Relaxed structures from a DFT study of Tl on B's site at the coherent twin boundary on (111) in BP (F-43m); a rotation twin

They can include metastable forms, forms that only their symmetry keeps from distorting, and reference structures, such as a clean host or a free molecule. Many lattices were held, and may come from another functional. Learned potentials proposed many of the starting structures, and made any amorphous part.

A periodic cell with the fault and a point defect at one site (167 B, 168 P and 1 Tl atoms), relaxed in r2SCAN:
336
Lattice="9.6139 -5.5506 0 0 11.1011 0 0 0 36.678" pbc="T T T"
P 4.794 -2.768 1.902
P 8.008 -2.776 1.915
P 0 -0.001 1.925
P 3.207 0.002 1.915
P 6.409 -0.001 1.92
P 1.606 2.775 1.915
P 4.82 2.782 1.902
P 8.013 2.771 1.914
P 0 5.535 1.902
P 3.205 5.55 1.92
P 6.407 5.553 1.915
P 1.601 8.322 1.915
B 6.388 -3.688 2.541
B 3.226 1.862 2.541
B 0 7.375 2.541
B 1.604 -0.926 2.575
B 4.804 -0.923 2.571
B 8.011 -0.929 2.571
B 0 1.851 2.575
B 6.413 1.85 2.571
B 1.603 4.622 2.571
B 4.81 4.627 2.571
B 8.01 4.624 2.575
B 3.201 7.401 2.571
P 6.378 -3.683 4.486
P 1.607 -0.929 4.539
P 4.804 -0.921 4.535
P 8.008 -0.93 4.536
P 6.414 1.849 4.536
P 0 1.856 4.539
P 3.235 1.868 4.486
P 1.605 4.621 4.536
P 4.809 4.63 4.536
P 8.005 4.621 4.539
P -0.001 7.364 4.486
P 3.199 7.4 4.535
B 7.962 -4.597 5.13
B 1.652 0.953 5.13
B -0.001 9.193 5.131
B 3.206 -1.852 5.196
B 6.4 -1.845 5.191
B 4.816 0.929 5.191
B 8.01 0.914 5.191
B 0 3.703 5.196
B 3.212 3.706 5.191
B 6.407 3.699 5.196
B 1.603 6.465 5.191
B 4.797 6.48 5.191
P 7.708 -4.451 7.043
P 1.902 1.099 7.043
P 9.613 3.353 7.043
P 3.198 -1.847 7.162
P 6.371 -1.808 7.166
P 4.861 0.936 7.166
P 7.992 0.871 7.166
P -0.001 3.694 7.162
P 3.241 3.743 7.166
P 6.413 3.703 7.162
P 1.62 6.422 7.166
P 4.75 6.486 7.166
B 7.954 -2.705 7.821
B 3.292 0.014 7.821
B 6.408 0 7.826
B 9.613 -0.013 7.824
B 7.979 2.691 7.821
B 1.658 2.845 7.821
B 4.817 2.782 7.825
B 3.203 5.551 7.826
B 6.319 5.564 7.822
B 1.633 8.242 7.821
B 4.794 8.332 7.825
Tl 9.612 -5.55 7.856
P 4.803 -2.773 9.816
P 8.002 -2.774 9.821
P 3.208 0.007 9.82
P 6.408 0 9.819
P 9.612 -0.003 9.816
P 1.609 2.776 9.82
P 4.808 2.777 9.816
P 8.013 2.768 9.82
P 3.203 5.551 9.819
P 6.403 5.557 9.821
P 1.597 8.319 9.82
P 9.612 -5.55 10.203
B 9.612 -1.851 10.475
B 3.201 -1.849 10.475
B 6.404 -1.85 10.485
B 4.807 0.928 10.485
B 8.011 0.922 10.485
B 3.207 3.701 10.485
B 6.409 3.701 10.475
B 1.599 6.473 10.485
B 4.803 6.479 10.485
B 7.97 -4.602 10.562
B 1.641 0.949 10.562
B 9.612 3.654 10.562
P 9.613 -1.851 12.443
P 3.202 -1.849 12.442
P 6.409 3.702 12.443
P 7.975 -4.605 12.5
P 6.403 -1.848 12.45
P 1.636 0.946 12.499
P 4.809 0.929 12.45
P 8.011 0.921 12.45
P 3.208 3.703 12.45
P 9.612 3.661 12.5
P 1.6 6.471 12.45
P 4.802 6.48 12.45
B 6.386 -3.687 13.135
B 9.612 -3.694 13.113
B 1.606 -0.927 13.113
B 4.803 -0.922 13.1
B 8.009 -0.928 13.1
B 9.612 1.825 13.136
B 3.225 1.864 13.136
B 6.411 1.851 13.1
B 1.602 4.623 13.1
B 4.808 4.629 13.1
B 8.005 4.624 13.113
B 3.2 7.402 13.1
P 6.396 -3.692 15.084
P 1.604 -0.926 15.072
P 4.804 -0.923 15.064
P 8.01 -0.926 15.064
P 9.613 1.837 15.084
P -0.001 1.855 15.072
P 3.216 1.858 15.084
P 6.41 1.852 15.064
P 1.602 4.625 15.064
P 4.808 4.628 15.064
P 8.008 4.625 15.072
P 3.202 7.403 15.064
B 9.613 -5.549 15.718
B 4.798 -2.77 15.728
B 8.008 -2.773 15.723
B 3.206 0.003 15.723
B 6.408 0.001 15.716
B 1.604 2.778 15.723
B 4.814 2.781 15.728
B 8.011 2.773 15.723
B -0.001 5.542 15.728
B 3.204 5.552 15.716
B 6.406 5.553 15.723
B 1.601 8.324 15.723
P 4.802 -2.771 17.684
P 8.01 -2.773 17.682
P -0.001 0.002 17.679
P 3.205 0.002 17.682
P 6.409 0.001 17.677
P 1.602 2.778 17.682
P 4.811 2.779 17.684
P 8.011 2.776 17.682
P -0.001 5.547 17.684
P 3.204 5.552 17.677
P 6.408 5.552 17.682
P 1.602 8.326 17.682
B 8.011 -4.624 18.332
B 3.202 -1.848 18.337
B 6.407 -1.848 18.332
B 1.602 0.927 18.332
B 4.808 0.927 18.332
B 8.011 0.925 18.332
B -0.001 3.7 18.337
B 3.206 3.703 18.332
B 6.411 3.703 18.337
B 1.602 6.475 18.332
B 4.805 6.478 18.332
B 0 9.252 18.332
P 8.011 -4.624 20.291
P 3.204 -1.848 20.294
P 6.409 -1.848 20.291
P 1.602 0.927 20.291
P 4.808 0.927 20.292
P 8.011 0.926 20.291
P 0 3.701 20.294
P 3.205 3.702 20.291
P 6.41 3.703 20.294
P 1.603 6.477 20.292
P 4.806 6.477 20.291
P 0 9.252 20.291
B 6.409 -3.699 20.943
B 1.602 -0.923 20.944
B 4.807 -0.923 20.944
B 8.011 -0.924 20.944
B 0 1.851 20.944
B 3.205 1.852 20.943
B 6.41 1.852 20.944
B 1.603 4.627 20.944
B 4.807 4.627 20.944
B 8.012 4.627 20.944
B 0 7.402 20.943
B 3.204 7.402 20.944
P 6.41 -3.699 22.902
P 1.602 -0.923 22.903
P 4.808 -0.924 22.903
P 8.012 -0.924 22.903
P 0.001 1.851 22.903
P 3.205 1.852 22.902
P 6.41 1.851 22.903
P 1.603 4.627 22.903
P 4.807 4.627 22.903
P 8.013 4.627 22.903
P 0 7.402 22.902
P 3.205 7.402 22.903
B 4.807 -2.774 23.554
B 8.012 -2.774 23.553
B 0.001 0.001 23.555
B 3.205 0.001 23.554
B 6.41 0.001 23.554
B 1.603 2.777 23.554
B 4.808 2.777 23.554
B 8.012 2.777 23.554
B 0.001 5.552 23.554
B 3.205 5.552 23.555
B 6.41 5.552 23.554
B 1.603 8.327 23.554
P 4.808 -2.774 25.512
P 8.013 -2.774 25.511
P 0.001 0.001 25.512
P 3.206 0.001 25.511
P 6.41 0.001 25.512
P 1.603 2.777 25.511
P 4.808 2.776 25.511
P 8.013 2.777 25.511
P 0.001 5.552 25.511
P 3.206 5.552 25.512
P 6.41 5.552 25.511
P 1.603 8.327 25.511
B 8.012 -4.624 26.164
B 3.206 -1.849 26.165
B 6.41 -1.849 26.165
B 1.603 0.926 26.165
B 4.808 0.926 26.165
B 8.013 0.926 26.165
B 0.001 3.702 26.164
B 3.206 3.701 26.165
B 6.41 3.702 26.164
B 1.603 6.477 26.165
B 4.808 6.477 26.165
B 0.001 9.252 26.165
P 8.013 -4.625 28.146
P 3.206 -1.849 28.147
P 6.411 -1.85 28.147
P 1.604 0.926 28.147
P 4.808 0.926 28.147
P 8.013 0.926 28.147
P 0.001 3.701 28.147
P 3.206 3.701 28.147
P 6.411 3.701 28.147
P 1.604 6.477 28.147
P 4.808 6.476 28.147
P 0.001 9.252 28.147
B 4.808 -2.775 28.804
B 8.013 -2.775 28.804
B 0.001 0.001 28.802
B 3.206 0.001 28.804
B 6.411 0.001 28.803
B 1.604 2.776 28.804
B 4.808 2.776 28.804
B 8.013 2.776 28.804
B 0.002 5.551 28.804
B 3.206 5.551 28.803
B 6.411 5.551 28.804
B 1.604 8.327 28.804
P 4.808 -2.775 30.76
P 8.013 -2.775 30.76
P 0.001 0 30.758
P 3.206 0 30.76
P 6.411 0 30.759
P 1.604 2.775 30.76
P 4.808 2.776 30.76
P 8.013 2.776 30.76
P 0.001 5.551 30.76
P 3.206 5.551 30.759
P 6.41 5.551 30.76
P 1.603 8.326 30.76
B 6.411 -3.7 31.412
B 1.603 -0.924 31.41
B 4.808 -0.925 31.411
B 8.013 -0.925 31.411
B 0.001 1.85 31.41
B 3.206 1.85 31.412
B 6.411 1.85 31.411
B 1.604 4.626 31.411
B 4.808 4.626 31.411
B 8.014 4.626 31.41
B 0.001 7.401 31.412
B 3.206 7.401 31.411
P 6.41 -3.701 33.372
P 1.602 -0.925 33.369
P 4.808 -0.925 33.37
P 8.012 -0.926 33.37
P 0.001 1.849 33.369
P 3.206 1.85 33.371
P 6.411 1.85 33.37
P 1.604 4.625 33.37
P 4.808 4.626 33.37
P 8.014 4.626 33.369
P 0.001 7.401 33.371
P 3.205 7.401 33.37
B 8.013 -4.626 34.023
B 3.204 -1.849 34.018
B 6.41 -1.85 34.022
B 1.603 0.925 34.023
B 4.809 0.925 34.023
B 8.012 0.924 34.022
B 0.001 3.698 34.018
B 3.206 3.701 34.022
B 6.412 3.701 34.018
B 1.604 6.475 34.022
B 4.807 6.475 34.023
B 0.001 9.251 34.023
P 8.013 -4.626 35.984
P 6.408 -1.85 35.982
P 3.202 -1.849 35.975
P 1.602 0.924 35.983
P 4.809 0.925 35.982
P 8.012 0.923 35.982
P 0.001 3.696 35.975
P 3.207 3.7 35.982
P 6.413 3.702 35.975
P 1.603 6.473 35.982
P 4.806 6.476 35.982
P 0 9.251 35.983
B 4.8 -2.771 36.626
B 8.012 -2.776 36.633
B 0.001 -0.001 36.639
B 3.205 -0.001 36.633
B 6.41 -0.001 36.636
B 1.603 2.775 36.633
B 4.815 2.779 36.626
B 8.012 2.775 36.633
B 0.001 5.541 36.626
B 6.41 5.55 36.633
B 3.205 5.55 36.636
B 1.603 8.326 36.633

A periodic cell with the fault and a point defect at one site (167 B, 168 P and 1 Tl atoms), relaxed in r2SCAN:
336
Lattice="9.6139 -5.5506 0 0 11.1011 0 0 0 36.678" pbc="T T T"
P 8.012 -2.778 1.919
P 3.206 -0.003 1.921
P 6.41 -0.002 1.915
P 1.604 2.772 1.921
P 4.809 2.773 1.919
P 8.014 2.772 1.915
P 0.001 5.546 1.915
P 3.207 5.546 1.915
P 6.412 5.549 1.915
P 1.604 8.322 1.919
P 4.807 8.323 1.915
P 0.002 11.099 1.921
B 4.809 -0.928 2.569
B 8.009 -0.926 2.567
B 0.001 1.848 2.574
B 3.206 1.848 2.574
B 6.414 1.85 2.566
B 1.604 4.624 2.569
B 4.812 4.625 2.566
B 8.012 4.622 2.569
B 0.002 7.394 2.566
B 3.206 7.394 2.566
B 6.407 7.4 2.567
B 1.604 10.173 2.574
P 9.612 -3.701 4.535
P 4.81 -0.928 4.529
P 8.006 -0.924 4.524
P 3.208 1.85 4.535
P 6.416 1.852 4.524
P 1.603 4.626 4.528
P 4.814 4.627 4.523
P 8.01 4.622 4.528
P 0.001 7.392 4.524
P 3.205 7.392 4.524
P 6.404 7.403 4.524
P 1.603 10.172 4.535
B 6.41 -1.851 5.187
B 9.605 -1.843 5.171
B 1.603 0.924 5.197
B 4.82 0.928 5.171
B 8.012 0.924 5.182
B 3.215 3.708 5.171
B 6.41 3.699 5.187
B 9.612 3.686 5.171
B 1.603 6.474 5.187
B 4.807 6.474 5.182
B 8 6.478 5.171
B 3.208 9.237 5.171
P 9.601 -1.831 7.122
P 4.83 0.925 7.122
P 8.012 0.925 7.146
P 3.217 3.719 7.122
P 9.603 3.68 7.122
P 4.807 6.475 7.146
P 7.988 6.476 7.121
P 3.215 9.23 7.122
P 6.412 -1.852 7.154
P 1.602 0.924 7.165
P 6.406 3.698 7.153
P 1.602 6.479 7.153
B 3.252 -0.028 7.741
B 1.602 2.83 7.741
B 9.566 5.523 7.741
B 8.017 -2.779 7.802
B 6.422 -0.001 7.813
B 9.609 0.011 7.812
B 4.801 2.772 7.801
B 8.004 2.765 7.813
B 6.397 5.549 7.812
B 3.209 5.562 7.813
B 1.602 8.332 7.802
B 4.814 8.316 7.813
P 3.513 -0.177 9.667
P 1.602 3.133 9.667
P 9.305 5.373 9.667
P 8.015 -2.777 9.793
P 6.465 -0.004 9.811
P 9.589 0.052 9.81
P 7.978 2.73 9.811
P 4.803 2.774 9.793
P 6.352 5.546 9.811
P 3.228 5.603 9.811
P 1.602 8.331 9.794
P 4.839 8.28 9.811
B 6.418 -1.854 10.466
B 9.578 -1.772 10.461
Tl 1.602 0.926 10.492
B 4.891 0.918 10.461
B 8.011 0.926 10.478
B 9.563 3.632 10.462
B 6.399 3.696 10.466
B 3.239 3.779 10.461
B 1.602 6.487 10.465
B 4.806 6.476 10.478
B 7.926 6.468 10.461
B 3.254 9.183 10.462
P 6.415 -1.852 12.434
P 3.211 -1.849 12.439
P 4.811 0.921 12.438
P 8.011 0.927 12.442
P 0.001 3.709 12.438
P 3.201 3.709 12.438
P 6.401 3.699 12.433
P 9.606 3.702 12.439
P 1.601 6.485 12.433
P 4.806 6.478 12.442
P 8.006 6.472 12.438
P 1.601 0.927 12.829
B 6.409 -3.699 13.099
B 4.812 -0.927 13.094
B 8.012 -0.923 13.099
B 6.407 1.852 13.098
B 9.613 1.854 13.099
B 1.601 4.635 13.094
B 4.804 4.627 13.098
B 8.004 4.624 13.094
B 3.203 7.404 13.099
B 9.569 -3.673 13.176
B 3.247 1.877 13.176
B 1.601 10.129 13.177
P 6.406 -3.695 15.067
P 9.575 -3.676 15.116
P 4.808 -0.923 15.062
P 8.007 -0.921 15.067
P 3.24 1.875 15.116
P 6.409 1.855 15.067
P 1.601 4.631 15.061
P 4.808 4.629 15.067
P 8.007 4.627 15.061
P -0.001 7.401 15.068
P 3.202 7.401 15.067
P 1.6 10.137 15.117
B 4.803 -2.773 15.718
B 3.209 0 15.728
B 6.407 0.005 15.718
B 9.611 0.002 15.718
B 1.6 2.785 15.728
B 8.011 2.778 15.718
B 3.204 5.552 15.718
B 6.408 5.556 15.718
B 9.606 5.551 15.728
B 7.987 -2.759 15.755
B 4.827 2.791 15.755
B 1.6 8.303 15.755
P 9.608 -5.548 17.687
P 4.804 -2.771 17.683
P 7.997 -2.765 17.702
P 3.206 0.002 17.687
P 6.407 0.005 17.683
P 9.612 0.003 17.683
P 1.6 2.783 17.687
P 4.817 2.786 17.702
P 8.01 2.779 17.683
P 3.203 5.553 17.683
P 6.408 5.555 17.682
P 1.6 8.316 17.703
B 8.006 -4.62 18.34
B 3.203 -1.85 18.34
B 6.4 -1.842 18.347
B 9.609 -1.845 18.34
B 1.6 0.929 18.334
B 4.808 0.93 18.34
B 8.01 0.929 18.335
B 3.205 3.706 18.34
B 6.414 3.708 18.346
B 9.611 3.701 18.34
B 1.6 6.471 18.347
B 4.805 6.479 18.335
P 8.009 -4.622 20.299
P 3.204 -1.847 20.299
P 6.403 -1.844 20.302
P 9.612 -1.846 20.299
P 1.6 0.929 20.295
P 4.806 0.928 20.299
P 8.01 0.928 20.296
P 3.203 3.705 20.299
P 6.412 3.706 20.302
P 9.612 3.703 20.299
P 1.601 6.474 20.303
P 4.805 6.479 20.296
B 6.406 -3.696 20.95
B 9.612 -3.697 20.948
B 1.601 -0.922 20.948
B 8.009 -0.921 20.95
B 3.203 1.853 20.948
B 6.409 1.854 20.95
B 9.612 1.852 20.95
B 4.806 4.629 20.95
B 3.203 7.403 20.95
B 4.803 -0.921 20.954
B 1.601 4.627 20.954
B 8.012 4.63 20.954
P 6.408 -3.698 22.909
P 9.613 -3.698 22.908
P 1.601 -0.922 22.908
P 4.805 -0.922 22.911
P 8.01 -0.922 22.909
P 3.203 1.853 22.908
P 6.409 1.853 22.909
P 9.613 1.852 22.909
P 1.601 4.627 22.911
P 4.806 4.628 22.909
P 8.011 4.628 22.911
P 3.204 7.403 22.909
B 4.806 -2.773 23.561
B 8.01 -2.773 23.56
B 0 0.002 23.561
B 3.203 0.003 23.561
B 6.408 0.003 23.561
B 9.613 0.002 23.561
B 1.601 2.777 23.561
B 4.806 2.778 23.559
B 8.011 2.777 23.561
B 3.204 5.553 23.561
B 6.408 5.553 23.561
B 1.601 8.328 23.56
P 4.807 -2.774 25.518
P 8.011 -2.774 25.518
P 0 0.001 25.518
P 3.204 0.001 25.518
P 6.409 0.001 25.518
P 1.602 2.776 25.518
P 4.806 2.776 25.517
P 8.011 2.776 25.519
P 0 5.552 25.519
P 3.204 5.552 25.518
P 6.409 5.552 25.518
P 1.602 8.327 25.518
B 8.011 -4.625 26.171
B 3.204 -1.849 26.171
B 6.409 -1.849 26.171
B 1.602 0.926 26.172
B 4.806 0.926 26.17
B 8.011 0.926 26.172
B 0 3.701 26.171
B 3.204 3.701 26.171
B 6.409 3.701 26.171
B 1.602 6.477 26.171
B 4.807 6.477 26.172
B 0 9.252 26.171
P 8.012 -4.625 28.153
P 3.204 -1.85 28.153
P 6.41 -1.851 28.153
P 1.602 0.925 28.153
P 4.807 0.925 28.152
P 8.011 0.925 28.154
P 0 3.7 28.153
P 3.205 3.7 28.153
P 6.409 3.7 28.153
P 1.602 6.476 28.153
P 4.807 6.476 28.154
P 0 9.251 28.153
B 4.807 -2.775 28.81
B 8.012 -2.776 28.81
B 0 0 28.81
B 3.205 0 28.809
B 6.409 0 28.81
B 1.603 2.775 28.81
B 4.807 2.775 28.81
B 8.012 2.775 28.81
B 0.001 5.55 28.81
B 3.205 5.55 28.809
B 6.41 5.55 28.81
B 1.603 8.326 28.81
P 4.808 -2.777 30.766
P 8.013 -2.777 30.766
P 0.001 -0.001 30.765
P 3.205 -0.002 30.765
P 6.41 -0.002 30.765
P 1.603 2.774 30.765
P 4.807 2.774 30.766
P 8.012 2.774 30.766
P 0.001 5.549 30.765
P 3.205 5.549 30.765
P 6.41 5.549 30.765
P 1.603 8.325 30.766
B 6.41 -3.702 31.417
B 1.603 -0.926 31.417
B 4.808 -0.926 31.417
B 8.013 -0.926 31.417
B 0.001 1.848 31.417
B 3.205 1.848 31.417
B 6.41 1.849 31.417
B 1.603 4.624 31.417
B 4.808 4.624 31.417
B 8.013 4.624 31.417
B 0.001 7.399 31.417
B 3.205 7.399 31.417
P 4.808 -0.928 33.376
P 8.013 -0.928 33.375
P 0.002 1.847 33.375
P 3.206 1.847 33.375
P 6.411 1.848 33.375
P 1.604 4.623 33.375
P 4.808 4.623 33.375
P 8.013 4.623 33.376
P 0.001 7.398 33.375
P 3.206 7.398 33.375
P 6.411 7.398 33.375
P 1.604 10.174 33.376
B 8.014 -4.628 34.027
B 6.411 -1.853 34.027
B 1.604 0.922 34.028
B 4.808 0.923 34.027
B 8.013 0.923 34.027
B 0.002 3.697 34.027
B 3.206 3.697 34.026
B 6.411 3.698 34.026
B 1.604 6.473 34.027
B 4.809 6.473 34.026
B 0.002 9.249 34.027
B 3.206 9.249 34.027
P 8.014 -4.628 35.985
P 6.41 -1.853 35.985
P 1.604 0.922 35.987
P 4.807 0.923 35.985
P 8.013 0.922 35.985
P 0.002 3.697 35.985
P 3.206 3.697 35.985
P 6.411 3.698 35.985
P 1.604 6.472 35.985
P 4.809 6.473 35.985
P 0.002 9.248 35.986
P 3.205 9.249 35.986
B 8.013 -2.778 36.638
B 3.206 -0.003 36.639
B 6.41 -0.002 36.635
B 1.604 2.772 36.639
B 4.808 2.773 36.637
B 8.014 2.773 36.636
B 0.001 5.547 36.635
B 3.207 5.547 36.635
B 6.412 5.548 36.635
B 1.604 8.323 36.638
B 4.807 8.324 36.635
B 0.002 11.098 36.639

A periodic cell with the fault and a point defect at one site (167 B, 168 P and 1 Tl atoms), relaxed in r2SCAN:
336
Lattice="9.6139 -5.5506 0 0 11.1011 0 0 0 36.678" pbc="T T T"
P 7.979 -2.756 1.863
P 3.211 -0.004 1.919
P 6.407 0.005 1.918
P 9.611 -0.004 1.918
P 1.602 2.783 1.919
P 4.84 2.794 1.863
P 8.017 2.775 1.918
P 3.208 5.546 1.918
P 9.608 5.547 1.919
P 6.411 5.556 1.918
P 1.602 8.288 1.863
P 4.802 8.325 1.918
B 9.561 -3.67 2.506
B 3.258 1.881 2.506
B 1.602 10.115 2.506
B 6.401 -3.696 2.573
B 4.81 -0.927 2.579
B 8.004 -0.92 2.573
B 6.418 1.855 2.573
B 1.602 4.629 2.578
B 4.815 4.631 2.573
B 8.009 4.624 2.578
B 0 7.391 2.573
B 3.205 7.391 2.573
P 9.306 -3.523 4.417
P 3.513 2.028 4.417
P 1.602 9.82 4.418
P 4.804 -0.923 4.546
P 1.602 4.623 4.546
P 8.014 4.627 4.546
P 7.977 -0.883 4.551
P 9.595 1.799 4.551
P 6.463 1.859 4.551
P 4.842 4.668 4.551
P 3.224 7.35 4.551
P 6.355 7.41 4.551
B 6.4 -1.845 5.21
B 9.563 -1.781 5.204
Tl 1.602 0.925 5.192
B 4.893 0.935 5.205
B 8.012 0.925 5.207
B 9.579 3.621 5.205
B 6.419 3.706 5.21
B 3.256 3.77 5.205
B 1.602 6.465 5.21
B 4.807 6.476 5.207
B 7.926 6.486 5.204
B 3.239 9.172 5.205
P 8.009 -4.619 7.183
P 9.607 -1.851 7.183
P 6.403 -1.846 7.178
P 4.809 0.932 7.184
P 8.012 0.925 7.176
P 3.212 3.699 7.183
P 6.416 3.704 7.178
P 1.602 6.469 7.178
P 4.807 6.476 7.176
P 0.005 9.246 7.184
P 3.2 9.246 7.184
P 1.602 0.925 7.527
B 8.005 -2.771 7.842
B 6.409 0.003 7.839
B 9.611 -0.002 7.839
B 4.813 2.779 7.842
B 8.015 2.774 7.839
B 3.207 5.549 7.839
B 6.41 5.554 7.839
B 1.602 8.319 7.842
B 4.804 8.325 7.839
B 3.238 -0.019 7.917
B 1.602 2.815 7.917
B 9.58 5.531 7.917
P 8.013 -2.776 9.834
P 6.413 0 9.83
P 9.613 0.004 9.83
P 4.806 2.775 9.834
P 8.01 2.773 9.83
P 3.206 5.554 9.83
P 6.406 5.55 9.83
P 1.603 8.327 9.834
P 4.809 8.323 9.83
P 3.234 -0.017 9.885
P 1.603 2.809 9.885
P 9.585 5.534 9.885
B 6.411 -1.85 10.49
B 9.604 -1.838 10.511
B 1.602 0.925 10.506
B 4.822 0.928 10.511
B 8.012 0.925 10.49
B 3.215 3.712 10.511
B 6.408 3.7 10.49
B 9.609 3.686 10.511
B 1.602 6.477 10.49
B 4.807 6.476 10.49
B 7.997 6.479 10.511
B 3.21 9.237 10.511
P 8.004 -4.621 12.462
P 6.409 -1.849 12.451
P 9.607 -1.845 12.462
P 1.603 0.926 12.46
P 4.815 0.929 12.462
P 8.012 0.926 12.452
P 3.212 3.706 12.462
P 6.41 3.701 12.451
P 1.603 6.475 12.451
P 4.807 6.476 12.452
P -0.001 9.243 12.462
P 3.206 9.243 12.462
B 6.405 -3.697 13.11
B 9.611 -3.698 13.108
B 4.808 -0.925 13.107
B 8.007 -0.922 13.11
B 3.208 1.852 13.108
B 6.414 1.853 13.11
B 1.603 4.627 13.107
B 4.812 4.628 13.11
B 8.011 4.625 13.107
B 0 7.396 13.11
B 3.205 7.396 13.11
B 1.603 10.173 13.108
P 6.407 -3.698 15.068
P 1.603 -0.926 15.066
P 4.808 -0.925 15.066
P 8.009 -0.923 15.068
P -0.001 1.851 15.067
P 3.206 1.851 15.066
P 6.412 1.852 15.068
P 1.603 4.627 15.066
P 4.81 4.627 15.068
P 8.011 4.626 15.066
P 0 7.398 15.068
P 3.205 7.398 15.068
B 4.806 -2.775 15.72
B 8.01 -2.774 15.718
B 0 0 15.717
B 3.205 0 15.717
B 6.409 0.002 15.719
B 1.603 2.776 15.717
B 4.808 2.777 15.718
B 8.013 2.776 15.72
B 0 5.55 15.719
B 3.205 5.55 15.72
B 6.41 5.552 15.719
B 1.603 8.325 15.718
P 4.806 -2.775 17.678
P 8.011 -2.775 17.677
P 0 0.001 17.676
P 3.205 0 17.676
P 6.409 0.001 17.678
P 1.603 2.776 17.676
P 4.808 2.776 17.677
P 8.013 2.776 17.678
P 0 5.55 17.677
P 3.205 5.55 17.678
P 6.41 5.552 17.677
P 1.603 8.326 17.677
B 8.012 -4.625 18.329
B 3.204 -1.85 18.329
B 6.409 -1.85 18.328
B 1.603 0.926 18.327
B 4.807 0.926 18.328
B 8.012 0.926 18.329
B 0 3.7 18.328
B 3.205 3.7 18.328
B 6.41 3.701 18.328
B 1.602 6.476 18.328
B 4.807 6.476 18.329
B 0.001 9.251 18.328
P 8.012 -4.625 20.287
P 3.205 -1.849 20.287
P 6.409 -1.849 20.287
P 1.602 0.926 20.287
P 4.807 0.926 20.287
P 8.012 0.926 20.287
P 0 3.701 20.287
P 3.205 3.701 20.287
P 6.409 3.701 20.287
P 1.602 6.476 20.287
P 4.807 6.476 20.287
P 0 9.252 20.287
B 6.409 -3.7 20.938
B 1.602 -0.924 20.938
B 4.807 -0.924 20.938
B 8.011 -0.925 20.938
B 0 1.851 20.938
B 3.205 1.851 20.938
B 6.409 1.851 20.938
B 1.602 4.626 20.938
B 4.807 4.626 20.938
B 8.012 4.626 20.938
B 0 7.401 20.938
B 3.205 7.401 20.938
P 6.409 -3.7 22.897
P 1.602 -0.924 22.897
P 4.807 -0.924 22.897
P 8.011 -0.924 22.897
P 0 1.851 22.897
P 3.204 1.851 22.897
P 6.409 1.851 22.897
P 1.602 4.626 22.897
P 4.807 4.626 22.897
P 8.011 4.626 22.897
P 0 7.402 22.897
P 3.204 7.401 22.897
B 4.807 -2.775 23.548
B 8.011 -2.775 23.548
B 0 0.001 23.548
B 3.204 0.001 23.548
B 6.409 0.001 23.548
B 1.602 2.776 23.548
B 4.807 2.776 23.548
B 8.011 2.776 23.548
B 0 5.551 23.548
B 3.204 5.551 23.548
B 6.409 5.551 23.548
B 1.602 8.327 23.548
P 4.807 -2.774 25.505
P 8.011 -2.775 25.505
P 0 0.001 25.505
P 3.205 0.001 25.505
P 6.409 0.001 25.505
P 1.602 2.776 25.505
P 4.807 2.776 25.505
P 8.011 2.776 25.505
P 0 5.551 25.505
P 3.204 5.551 25.505
P 6.409 5.551 25.505
P 1.602 8.327 25.505
B 8.011 -4.625 26.158
B 3.204 -1.85 26.158
B 6.409 -1.85 26.158
B 1.602 0.926 26.157
B 4.807 0.926 26.158
B 8.011 0.926 26.158
B 0 3.701 26.158
B 3.204 3.701 26.158
B 6.409 3.701 26.158
B 1.602 6.476 26.158
B 4.807 6.476 26.158
B 0 9.252 26.158
P 8.011 -4.625 28.14
P 3.204 -1.85 28.14
P 6.409 -1.85 28.14
P 1.602 0.926 28.138
P 4.806 0.926 28.14
P 8.011 0.926 28.139
P -0.001 3.701 28.14
P 3.204 3.701 28.14
P 6.409 3.701 28.14
P 1.602 6.476 28.14
P 4.806 6.476 28.139
P 0 9.252 28.14
B 4.806 -2.775 28.796
B 8.011 -2.775 28.798
B 0 0.001 28.796
B 3.203 0.001 28.796
B 6.409 0.001 28.796
B 1.602 2.775 28.796
B 4.806 2.776 28.798
B 8.011 2.776 28.796
B -0.001 5.551 28.796
B 3.204 5.551 28.796
B 6.409 5.551 28.796
B 1.602 8.327 28.798
P 4.806 -2.775 30.752
P 8.011 -2.775 30.754
P 0.001 0.001 30.751
P 3.203 0.001 30.751
P 6.409 0.001 30.752
P 1.602 2.774 30.751
P 4.806 2.776 30.754
P 8.011 2.776 30.752
P -0.001 5.551 30.752
P 3.204 5.551 30.752
P 6.409 5.551 30.752
P 1.602 8.326 30.754
B 6.408 -3.7 31.405
B 1.602 -0.924 31.405
B 4.805 -0.924 31.4
B 8.011 -0.924 31.405
B 0 1.85 31.405
B 3.204 1.85 31.405
B 6.41 1.851 31.404
B 1.602 4.623 31.4
B 4.807 4.626 31.404
B 8.013 4.627 31.4
B -0.001 7.401 31.404
B 3.205 7.401 31.404
P 6.408 -3.699 33.363
P 1.602 -0.925 33.365
P 4.803 -0.923 33.356
P 8.01 -0.924 33.363
P 0 1.85 33.365
P 3.204 1.85 33.365
P 6.41 1.851 33.363
P 1.602 4.621 33.356
P 4.808 4.626 33.363
P 8.015 4.628 33.356
P 0 7.399 33.363
P 3.204 7.399 33.363
B 8.011 -4.626 34.014
B 3.205 -1.85 34.014
B 6.401 -1.845 34.007
B 1.602 0.925 34.021
B 4.807 0.925 34.014
B 8.011 0.925 34.018
B 0 3.701 34.014
B 3.204 3.701 34.014
B 6.417 3.705 34.006
B 1.602 6.466 34.006
B 4.807 6.476 34.018
B -0.001 9.251 34.014
P 8.009 -4.622 35.974
P 6.395 -1.842 35.96
P 9.61 -1.85 35.974
P 1.602 0.925 35.984
P 4.81 0.928 35.973
P 8.011 0.925 35.98
P 3.209 3.701 35.974
P 6.423 3.708 35.96
P 1.602 6.46 35.96
P 4.807 6.476 35.98
P 0.001 9.247 35.974
P 3.203 9.247 35.973
B 4.803 -2.774 36.631
B 7.988 -2.762 36.598
B 3.207 -0.001 36.633
B 6.407 0.002 36.631
B 1.602 2.777 36.634
B 4.83 2.789 36.598
B 8.015 2.776 36.631
B -0.001 5.547 36.631
B 3.206 5.547 36.631
B 9.612 5.549 36.634
B 6.412 5.553 36.631
B 1.602 8.299 36.598
